- monoclinic CoNiGeSi (P2₁, monoclinic), biaxial ε∥ = -1.5%, (010) plane: DFT-PBEsol strain normal to the (010) plane 1.634 %
- CoPbH3 (Cmcm), +2.4% biaxial strain in the (010) plane: rVV10 strain normal to the (010) plane -1.070 %
- orthorhombic LiGaAsCl (I2₁2₁2₁, orthorhombic), biaxial ε∥ = +1%, (010) plane: DFT-PBE strain normal to the (010) plane -0.815 %
- monoclinic RuPtGeSi (P2₁, monoclinic), biaxial ε∥ = +3%, (010) plane: DFT-PBE strain normal to the (010) plane -3.244 %
- CuP2 (P21/c), +0.5% biaxial strain in the (010) plane: DFT-PBE (remark: doubtful) strain normal to the (010) plane -0.444 %
- orthorhombic Mn₆Pt₅Cu intermetallic (Pmmm, orthorhombic), biaxial ε∥ = -0.8%, (010) plane: DFT-PBE (remark: doubtful) strain normal to the (010) plane 1.237 %
- orthorhombic lithium copper vanadate, biaxial ε∥ = -1.5%, (010) plane: DFT-PBEsol (remark: doubtful) strain normal to the (010) plane 1.113 %
- orthorhombic TiNbCo₄ intermetallic (Pmma, orthorhombic), biaxial ε∥ = +2.4%, (010) plane: DFT-PBEsol strain normal to the (010) plane -1.762 %
- orthorhombic Na₃HfF₈ (sodium hafnium fluoride) (Cmcm, orthorhombic), biaxial ε∥ = -4.5%, (010) plane: DFT-PBE strain normal to the (010) plane 1.465 %
- orthorhombic Cu₃TaAs₂I₂ (Cmm2, orthorhombic), biaxial ε∥ = -0.75%, (010) plane: DFT-PBEsol strain normal to the (010) plane 0.554 %
- Hf2TiN3 (Immm), +3% biaxial strain in the (010) plane: DFT-PBEsol strain normal to the (010) plane -1.161 %
- gamma-HAlO₂ (Cmc2₁, orthorhombic), biaxial ε∥ = +1.6%, (010) plane: PBE+D3(BJ) strain normal to the (010) plane -1.026 %
- orthorhombic RuIrO₄ (ruthenium iridium oxide) (Cmmm, orthorhombic), biaxial ε∥ = -2.4%, (010) plane: DFT-r2SCAN strain normal to the (010) plane 1.275 %
- triclinic copper metavanadate (P1̄, triclinic), biaxial ε∥ = -0.75%, (010) plane: DFT-PBEsol (remark: doubtful) strain normal to the (010) plane 0.009 %
- orthorhombic CaCu₃Zn₂ intermetallic (Cmmm, orthorhombic), biaxial ε∥ = -2%, (010) plane: DFT-PBE (remark: doubtful) strain normal to the (010) plane 2.124 %